{"formula": "MgGe2TeO6", "sg": "Fm-3m", "xc": "MACE-MPA-0 (machine-learned potential)", "lowest optical-branch frequency at the BZ center (negative for an imaginary mode) [cm^-1]": -262.5}
{"formula": "Al3Te4", "sg": "Fd-3m, no. 227", "case": "lattice fixed to that of In3Te4", "xc": "PBEsol", "lowest optical-branch frequency at the BZ center (negative for an imaginary mode) [cm^-1]": 55.83}
{"formula": "Na4Co4PAs3", "sg": "Pmm2, no. 25", "xc": "r²SCAN+rVV10", "remark": "doubtful: it includes the strain energy of another functional's geometry", "E_f [eV atom⁻¹]": -0.35}
{"formula": "RuNi", "sg": "R-3m, no. 166", "xc": "SevenNet-0 (machine-learned potential)", "volume per atom [Å^3/atom]": 12.6}
{"formula": "Cd3Sn2Se2Te3", "sg": "I4mm, no. 107", "case": "external pressure of 2 GPa", "xc": "PBE", "length of lattice vector a [angstrom]": 4.263, "cell length c [angstrom]": 30.04, "theoretical density [g cm⁻³]": 6.785, "mean distance to the closest neighbouring atom [angstrom]": 2.913, "average distance from the Cd site to the atoms in its nearest-neighbour shell [angstrom]": 2.964}
{"formula": "MgCdPI", "sg": "P3m1, no. 156", "case": "+1% biaxial strain in (0001), no Poisson relaxation", "xc": "PBE+D3(BJ)", "remark": "without LO-TO splitting", "top zone-centre optical mode [cm^-1]": 397}
{"formula": "BiAlO3", "sg": "R3m, no. 160", "case": "(0001) biaxial strain, ε = -1.2%", "xc": "r2SCAN", "volume per atom [Å^3/atom]": 10.9}
{"formula": "Hf3VSe8", "case": "2D form, +1.6% in-plane biaxial strain", "xc": "PBEsol", "remark": "doubtful", "work function [eV]": 5.32}
{"formula": "SnPt2Te6", "case": "2D form", "xc": "PBEsol", "IP [eV]": 4.68}
{"formula": "rhombohedral germanium telluride", "case": "external pressure of 3 GPa", "xc": "LDA", "lowest optical-branch frequency at the BZ center (negative for an imaginary mode) [cm^-1]": 80.56}
{"formula": "Zr2CoNiIn", "sg": "Cmmm, no. 65", "case": "(001) biaxial strain, ε = -0.75%", "xc": "PBEsol", "volume per atom [Å^3/atom]": 16.5}
{"formula": "K9TiFe2F18", "sg": "P-3m1, no. 164", "xc": "PBE+U", "volume per atom [Å^3/atom]": 19.3}